Simulation summary

formula; space group; theory; ρ_calc [g/cm³]; mean nearest-neighbour (NN) spacing [angstrom]; lattice parameter along the a axis [angstrom]; unit cell dimension c [angstrom]; d_min(Zn–any atom) [angstrom]; observed
15R-ZnS; R3m; DFT-PBEsol; 4.205; 2.320; 3.787; 46.47; 2.319; "a = 3.822, c = 46.79 Å (SiC-type polytype, c = 46.79 A); ZnS (phase not stated): density 4 g/cm³ (pigment)"